Calculated properties

| Crystal | System | Method | Remark | Result |
|---|---|---|---|---|
| α-cristobalite SiO2(101) with 4.9 single silanols per nm² | band of the Hf-N stretch of NH bonded to Hf and N (mixed with the motion of the slab's own bonds; one mode per cell) at the reacting site after the step O-HfCl3* + Me2NNH2 → O-HfCl2(NHNMe2)* + HCl (earlier: HfCl4 binds at O-H and loses Cl as HCl), 1.6 nm² cell | DFT (PBEsol) | the product may have lower forms | mean length of the bonds involved in the stretch 1.996 Å |
| β-Si3N4(10-10) surface terminated with 4.5 NH2 and 4.5 NH per nm² | band of the N-H stretch of NH bonded to two Si (5 modes per cell) at the reacting site before the step N-H* + HfCl4 → N-HfCl3* + HCl, in-plane cell area of 1.3 nm² | DFT (PBEsol) | - | mean length of the bonds involved in the stretch 1.027 Å |
| otherwise H-covered Si(111) | band of the B-H stretch of BH3 bonded to Si (the higher in wavenumber of 2 such; one mode per cell) at the reacting site after the step B2H6(g) → BH3* + BH3(g) (at two neighbouring top atoms (bare Si and bare Si)), 1.2 nm² cell | r2SCAN+rVV10 | the product may have lower forms | mean length of the bonds involved in the stretch 1.209 Å; bond-parallel Cartesian force constant k_∥ between the two bonded atoms 19.2 eV/Å² |
| uncovered (0001) face of ruthenium | band of the C-C stretch of CH bonded to two C and two Ru (mixed with the bend of CH bonded to two C and Ru; the higher in wavenumber of 2 such; one mode per cell) at the reacting site after the step RuCp2 → C10H9Ru* + H* (RuCp2 dissociates at a C-H bond of a ring), in-plane cell area of 1.0 nm² | DFT (PBEsol) | the product may have lower forms | mean length of the bonds involved in the stretch 1.508 Å |
| amorphous InGaZnO4 surface carrying 6.9 × 10¹⁴ OH/cm² | band of the Ga-O stretch of OH bonded to Ga (one mode per cell) at the reacting site before the step O-Si(SiCl3)Cl2* + H2O → O-Si(SiCl3)Cl(OH)* + HCl (earlier: Si2Cl6 binds at O-H and loses Cl as HCl; SiCl3 = trichlorosilyl), in-plane cell area of 1.2 nm² | r2SCAN+rVV10 | one small patch, and a learned potential made the glass | mean length of the bonds involved in the stretch 1.825 Å; bond-parallel Cartesian force constant k_∥ between the two bonded atoms 16.1 eV/Å² |
| amorphous HfO2 with 6.7 OH per nm² | band of the O-H stretch of weakly hydrogen-bonded OH bonded to two Hf (the lower in wavenumber of 2 such; one mode per cell) at the reacting site before the step O-H* + O-HfCl3* → (O)2HfCl2* + HCl (earlier: HfCl4 binds at O-H and loses Cl as HCl), 1.2 nm² cell | DFT (PBEsol) | one small patch, and a learned potential made the glass | mean length of the bonds involved in the stretch 0.984 Å |